Simulation summary

2H-stacked MoS₂ (P63/mmc) in which carbon substitutes for 2.08% of the sulfur atoms (impurity density 7.7×10²⁰ cm⁻³), neutral dopants periodically arranged in the layered bulk, cell fixed to the undoped r2SCAN+rVV10 one, spin-orbit interaction omitted / TASK on r²SCAN+rVV10 geometries (remark: not checked against measurements; the valence band edge is ill-defined) / calculated mean in-gap impurity-band position ⟨E_IB⟩ − E_VBM 0.50 eV / calculated lower edge of the impurity band (IB) in the bandgap relative to E_V 0.46 eV / calculated upper edge of the dopant-induced band in the gap with respect to the valence-band maximum 0.59 eV / fractional occupation of the impurity band in the band gap 0.0 % / proportion of the impurity-induced gap states residing on carbon 19 % / combined contribution of the sites adjacent to the C dopant to the in-gap defect band 13 %